DFT results

## short-circuited TiN(111)/wz-Al0.67Sc0.33N(0001)/TiN(111) heterostructure with each electrode terminated by its Ti plane, 8 cation planes thick, ordered alloy with zigzag chains of the rarer cation, rock-salt TiN strained to fit the film, abrupt single-domain model, with Ru in place of the metal of the electrode's first plane at its top interface, at the bottom electrode
PBEsol on r2SCAN+rVV10 geometries results
remark: the same calculation in r2SCAN+rVV10 missed its lab check; the electrode is strained by up to 5.6%; an electrode reconstructed; includes any change in the interface's bonding
Φn(P away from electrode) − Φn(P toward electrode): -0.88 eV

## short-circuited Ru(0001)/Hf0.5Zr0.5O2(111)/Ru(0001) capacitor with a polar Pca2_1 film, 6 cation planes thick, ordered alloy, hcp Ru strained to fit the film, abrupt single-domain model, polarization counted from cubic fluorite, with Nb in place of the metal of the electrode's first plane at its top interface, at the top electrode
r2SCAN+rVV10 results
remark: this method missed its lab check; includes any change in the interface's bonding
Φn(P away from electrode) − Φn(P toward electrode): -0.24 eV
λ_eff: -0.030 angstrom